Calculations on CuAg2Co (R3m) with PET-OMat-S (machine-learned potential) yield a volume of 14.7 Å³ per atom.
With DFT (PBEsol), we obtain for the (110) surface of MgNi2Al (Fm-3m) (4.1 Å film) a work function of 3.91 eV.
With MACE-MPA-0 (machine-learned potential), we obtain for NiRh2 (P-3m1) a lowest optical phonon at the zone centre (negative if imaginary) of 71.66 cm⁻¹.
With vdW-DF3-opt1, we obtain for a neutral S-on-Mo antisite (site 2 of 3) in TiMo3S5Se3 (Cm) (24-atom cell) a density of states within about 0.4 eV of the Fermi level of 0.417 states/eV per atom.
With BLYP, we obtain for neutral antisite Cd on the Hg sublattice (site 1 of 2) in ZnHgCdSe3 (P1) (24-atom host supercell, chemical potentials taken from the elemental phases) (remark: doubtful: it includes the strain energy of another functional's geometry) a formation energy of -0.90 eV.
Calculations on a (100)-oriented surface of Pd5Te (Cmmm) (8.1 Å thick film) with DFT (PBEsol) yield a surface energy of 1.41 J/m².
With DFT (r2SCAN), we obtain for Ga3Cu3TiHf2 (Amm2) a mean distance from Ti to its 15 nearest neighbours of 2.972 Å.
Calculations on a (010)-oriented surface of Hg2MgTe3 (Cc) (6.9 Å thick film) with DFT (r2SCAN) yield a surface energy of 0.27 J/m².